Computed values

According to PBE+D3(BJ), a 2D form of HfZrS2Te2 (Pm, no. 6) (1 layer) has a cleavage energy Ecl of 0.4 J/m².
At the DFT (LDA) level, a 2D form of GeSb2Te4 (R3m, no. 160) (1 layer) shows a cleavage energy Ecl of 0.3 J/m².
At the SevenNet-l3i5+D3(BJ) (machine-learned potential) level, a 2D form of Sb2S3 (R-3m, no. 166) (3 layers) shows a cleavage energy Ecl of 0.4 J/m².
According to PET-OMat-S+D3(BJ) (machine-learned potential), a 2D form of CuInTe2 (P-4m2, no. 115) (1 layer) has a cleavage energy Ecl of 0.5 J/m².